First-principles data

monoclinic Ta3LaO9 (space group P2_1/m, No. 11) | r2SCAN with spin–orbit coupling | valence spin splitting 0.00 meV | valence spin splitting coefficient α 0.00 eV Å | conduction spin splitting 0.00 meV | conduction spin splitting coefficient α 0.00 eV Å